Compound  Space group  System  Method  Result  lab value
YZn2SbO6  R3  -  r2SCAN  mass per unit volume 6.102 g cm⁻³; mean distance to the closest neighbouring atom 2.004 angstrom; lattice parameter a 5.339 angstrom; length of lattice vector c 14.46 angstrom; average distance from the Zn site to its 3 nearest neighbors 1.982 angstrom  -
monoclinic NbP4  C2/c  -  PBEsol  mass per unit volume 4.236 g cm⁻³; mean distance to the closest neighbouring atom 2.264 angstrom; lattice parameter a 5.358 angstrom; unit-cell parameter b 11.45 angstrom; length of lattice vector c 5.910 angstrom; interaxial angle β in the conventional cell 110.3 °  -
monoclinic Al2Cs2As2S  C2/m  -  r2SCAN  mass per unit volume 4.019 g cm⁻³; mean distance to the closest neighbouring atom 2.674 angstrom; lattice parameter a 13.28 angstrom; unit-cell parameter b 4.084 angstrom; length of lattice vector c 8.858 angstrom; interaxial angle β in the conventional cell 120.4 °  -
monoclinic ordered CsSi0.5Ge0.5H3  Pm  -  r2SCAN  mass per unit volume 2.865 g cm⁻³; mean distance to the closest neighbouring atom 1.880 angstrom; lattice parameter a 5.165 angstrom; unit-cell parameter b 5.866 angstrom; length of lattice vector c 7.510 angstrom; interaxial angle β in the conventional cell 108.4 °  -
B2AsP  P3m1  4 + 4 superlattice  r2SCAN  mass per unit volume 4.180 g cm⁻³; mean distance to the closest neighbouring atom 2.002 angstrom; lattice parameter a 3.280 angstrom; length of lattice vector c 21.75 angstrom; average bond length from P to its 4 closest atoms 1.997 angstrom; average bond length from As to its 4 closest atoms 2.041 angstrom  -
tetragonal ordered Al0.5Ga0.5N  P4/mmm  -  r2SCAN  mass per unit volume 5.850 g cm⁻³; mean distance to the closest neighbouring atom 2.068 angstrom; average bond length from Al to its 6 closest atoms 2.068 angstrom; average bond length from Ga to its 6 closest atoms 2.068 angstrom  -
rhombohedral GaIn6Sb2As5  R3m  -  r2SCAN  mass per unit volume 5.538 g cm⁻³; mean distance to the closest neighbouring atom 2.631 angstrom; lattice parameter a 4.368 angstrom; length of lattice vector c 74.97 angstrom; average distance from the Sb site to its 4 nearest neighbors 2.743 angstrom  -
monoclinic Al2S3  Cc  -  r2SCAN  mass per unit volume 2.277 g cm⁻³; mean distance to the closest neighbouring atom 2.223 angstrom; lattice parameter a 11.29 angstrom; unit-cell parameter b 6.474 angstrom; length of lattice vector c 7.036 angstrom; interaxial angle β in the conventional cell 121.6 °  Al2S3 (wurtzite, P63mc): density 2.55 g/cm³
Ca4Zn2SbAsBi2  Cm  -  r2SCAN  mass per unit volume 5.455 g cm⁻³; mean distance to the closest neighbouring atom 2.869 angstrom; lattice parameter a 17.23 angstrom; unit-cell parameter b 4.498 angstrom; length of lattice vector c 7.114 angstrom; interaxial angle β in the conventional cell 90.16 °  -
orthorhombic NbW3  Cmcm  -  r2SCAN  mass per unit volume 16.38 g cm⁻³; mean distance to the closest neighbouring atom 2.758 angstrom; lattice parameter a 6.400 angstrom; unit-cell parameter b 9.040 angstrom; length of lattice vector c 4.518 angstrom; average distance from the W site to its 8 nearest neighbors 2.767 angstrom  -
tetragonal Cd4PbSe5  I-4  -  HSE06  mass per unit volume 5.640 g cm⁻³; mean distance to the closest neighbouring atom 2.695 angstrom; lattice parameter a 9.910 angstrom; length of lattice vector c 6.307 angstrom; average distance from the Pb site to its 4 nearest neighbors 2.946 angstrom  -
CaZrSb  P4/nmm  -  r2SCAN  mass per unit volume 5.233 g cm⁻³; mean distance to the closest neighbouring atom 3.109 angstrom; lattice parameter a 4.394 angstrom; length of lattice vector c 8.319 angstrom; average distance from the Zr site to its 8 nearest neighbors 3.088 angstrom  -
rhombohedral SnAl2SrO6  R3  -  HSE06  mass per unit volume 5.568 g cm⁻³; mean distance to the closest neighbouring atom 1.951 angstrom; lattice parameter a 5.215 angstrom; length of lattice vector c 13.53 angstrom; average bond length from Al to its 6 closest atoms 1.948 angstrom  -
tetragonal HfNbCN  I-4m2  -  r2SCAN  mass per unit volume 10.69 g cm⁻³; mean distance to the closest neighbouring atom 2.214 angstrom; lattice parameter a 4.509 angstrom; length of lattice vector c 9.086 angstrom; average distance from the Nb site to its 6 nearest neighbors 2.263 angstrom  -
Pd2Ni4ZnCd5  I4/mmm  -  r2SCAN  mass per unit volume 9.975 g cm⁻³; mean distance to the closest neighbouring atom 2.660 angstrom; lattice parameter a 4.172 angstrom; length of lattice vector c 20.57 angstrom; average bond length from Zn to its 13 closest atoms 2.740 angstrom; average bond length from Cd to its 13 closest atoms 2.836 angstrom  -
tetragonal AlCu2Ni2  I4/mmm  -  PBEsol  mass per unit volume 8.018 g cm⁻³; mean distance to the closest neighbouring atom 2.432 angstrom; lattice parameter a 2.800 angstrom; length of lattice vector c 14.34 angstrom; average distance from the Ni site to its 8 nearest neighbors 2.448 angstrom  -